Calculated properties

Q: What does ωB97M-V without VV10//ωB97X-D3(BJ) give for gaseous OsO2F (name: fluorodioxoosmium) (remark: not checked against measurements)?
A: The mean static electronic polarisability is 6.25 Å^3.

Task: estimate the r2SCAN+rVV10 result for calcium-doped HfO$_{2}$ in the polar Pca2_1 phase, Ca on 3.12% of cation sites with compensating V_O on 1.56% of O sites (clamped to the polar phase's (111) plane at 0% biaxial strain, in its own lowest orientation, one quasi-random Hf31CaO63 cell).
Answer: average volume per cation 33.29 Å^3 and mean of the two in-plane normal stresses (positive in tension) 0.2 GPa

Q: What does r2SCAN+rVV10 give for a Cl atom (in Cl2Nb; bonded to Nb; one of 2 alike) of reacted NbCl5 (split into Cl2Nb (on Si) and 3 × Cl (on Si)) on Si(100)-p(2×2) (clean, buckled dimers) (coverage 0.85 per nm²) (remark: other products may be lower)?
A: The chlorine–niobium bond length is 2.26 Å and the perpendicular height above the outermost heavy atom of the adsorbate-free substrate is 2.7 Å.

Task: estimate the r2SCAN+rVV10 result for RuO4 adsorbed on a full inhibitor layer of iodoethane (bound by EtI → C2H4* + I* + ½ H2; 2.5 per nm²), less one molecule per cell, on Ru(0001) (clean surface) (1.57 nm² cell) (remark: not checked against measurements).
Answer: molecular ΔE$_{ads}$ (negative for binding) -4.65 eV

Task: estimate the ωB97M-V//ωB97X-D3(BJ) result for gaseous MnH(CO)4 (name: tetracarbonylhydridomanganese) (remark: not checked against measurements).
Answer: vertical ionization potential 8.56 eV and vertical photodetachment energy of the anion 2.29 eV

Q: What does r2SCAN with semicore states give for a Ga atom (bonded to 5 O at 1.83 to 2.21 Å) in amorphous InGaO_x (In/Ga = 3/1) (defect-free, quenched sample 4) (remark: such values missed their lab check; a learned potential made the glass)?
A: The gallium-71 quadrupolar coupling C_Q is -20.8 MHz.

Task: estimate the transition-state theory on PBEsol with r2SCAN+rVV10's prefactor result for a Fe monomer on Cu(111) (remark: the same calculation in r2SCAN+rVV10 missed its lab check on barriers; only a scale, as the barrier is under 3 kT).
Answer: single-path hopping rate in the most favourable direction at 25 °C 3.5e+11 s⁻¹, single-path hopping rate in the most favourable direction at 100 °C 5e+11 s⁻¹, single-path hopping rate in the most favourable direction at 250 °C 7.6e+11 s⁻¹ and single-path hopping rate in the most favourable direction at 400 °C 9.6e+11 s⁻¹

Task: estimate the ωB97X-D3(BJ) result for gaseous BOF2⁺ (triplet, cation of: difluorooxoboron).
Answer: B–O distance 1.649 Å, B(center)–F(ligand) distance 1.267 Å, bond angle ∠(F–B–F) 141 ° and fluorine–boron–oxygen angle 110 °